Simulation summary

Mg3CdTe4 [P-43m, No. 215], Ti atom occupying a Mg lattice site, ordered alloy / r2SCAN+rVV10 / Bader charge of the Ti atom in charge state +2: 1.56 e / Bader charge of the Ti atom in charge state +1: 1.48 e / Bader charge of the Ti atom in charge state 0: 1.26 e